Formula	Symmetry	Method	Remark	Formation energy per atom [eV per atom]
tetragonal MgY₂Ag	P4/mmm	MACE-MPA-0 (machine-learned potential)	-	-0.22
rhombohedral RbSr₂O₆At	R3̄	r2SCAN+D3(BJ)-ATM	-	-1.82
monoclinic CaZn₃Te₄	Pm	GGA-PBEsol	-	-0.57
rhombohedral Sr₂PdAl	R3m	r2SCAN meta-GGA	-	-0.50
tetragonal CaCu₂Sn	P4/mmm	r2SCAN+SOC	-	-0.03
tetragonal SrTiPt₂Al	I4̄m2	r2SCAN meta-GGA	-	-0.96
orthorhombic Na₂MgCl₄	Cmmm	r2SCAN meta-GGA	-	-2.13
tetragonal PtPd₂Si₂	P4/mbm	r2SCAN meta-GGA	-	-0.51
rhombohedral Hg₄ZnS₃Se₂	R3m	r2SCAN meta-GGA	-	-0.35
tetragonal LaCu₂GeSi	I4mm	vdW-DF3-opt2	-	-0.59
tetragonal CdHgC₄N₄Se₄	I4̄	r2SCAN+D3(BJ)-ATM	doubtful: it includes the strain energy of another functional's geometry	0.22
tetragonal BaIr₂As₂	I4/mmm	vdW-DF3-opt2	-	-0.61
ZrSc5C3	Cm	PET-OMat-S (machine-learned potential)	-	-0.51
Ta3PtN	Pmmm	r2SCAN+SOC	-	-0.69
Zr3B4	Immm	rSCAN	doubtful: it includes the strain energy of another functional's geometry	-0.89
rhombohedral Tl₂CdPbBr₆	R3	GGA-PBEsol	-	-0.94
V4ZnSnC2	P-6m2	GGA-PBEsol	-	-0.41
tetragonal Ba₂AuO₄	I4/mmm	HSE06 hybrid DFT	-	-1.56
SrCdO2	P3121	HSE06 hybrid DFT	-	-1.83
tetragonal BaIrNiAs₂	I4̄m2	SevenNet-0 (machine-learned potential)	-	-0.67
rhombohedral Sc₂SnO	R3̄m	r2SCAN meta-GGA	-	-1.82
double perovskite Ba₂YSbO₆	-	r2SCAN meta-GGA	-	-3.02
tetragonal In₄Ge₂TeS	I4̄	HSE06 hybrid DFT	-	-0.24
hexagonal ordered W₀.₅Mo₀.₅Si	P6̄m2	HSE06 hybrid DFT	doubtful: it includes the strain energy of another functional's geometry	-0.19